Crystal  Space group  System  Functional  Remark  Result
amorphous In-Zn oxide (In:Zn = 1:5)  -  H atom (of a hydroxyl; nearest O at 0.976 and 1.94 Å; its O has Zn at 2.06 Å (which has 4 O), Zn at 2.14 Å (5 O), Zn at 2.15 Å (4 O)) at interstitial H (charge -1; as a hydroxyl; nearest metals Zn at 2.4 Å, Zn at 2.5 Å, Zn at 2.7 Å, Zn at 2.8 Å and In at 2.8 Å)  HSE06 on r²SCAN geometries  such values missed their lab check, which had only other elements; a learned potential made the glass; it may ionize in a larger cell; metals trap two of the electrons, and in HSE06 such forms are almost never as stable as charge +1; includes a lasting rearrangement of the glass  C_Q(²H) 0.260 MHz; quadrupolar asymmetry 0.03
wurtzite GaN  P63mc  Ca on Ga's site next to Sn on Ga's site, in its lowest form at each charge  hybrid DFT (HSE06)  not checked against measurements  minimum principal component of the elastic dipole tensor for q = 0 (positive = expansive) 17.4 eV; P2 (q = 0), elastic dipole tensor eigenvalue with P1 ≤ P2 ≤ P3 (positive for expansion) 23.1 eV; elastic dipole tensor, max. principal value (q = 0, > 0 for expansion) 23.4 eV